Simulation summary

ZnBaO<sub>2</sub> [P4/mmm] was studied in r²SCAN, where its heat of formation equals -2.04 eV per atom.
Within r2SCAN+U, CoSb<sub>2</sub>O<sub>4</sub> [P4<sub>2</sub>/mbc] is found to have a heat of formation of -1.45 eV per atom.
Within r2SCAN+U+rVV10, TiCl<sub>2</sub> [C2/c] is found to have a heat of formation of -1.80 eV per atom. As measured, TiCl2 (P-3m1) has a formation enthalpy of -504 kJ/mol (298 K).
Within r²SCAN, RbTh2Se6 [Immm] is found to have a heat of formation of -1.71 eV per atom.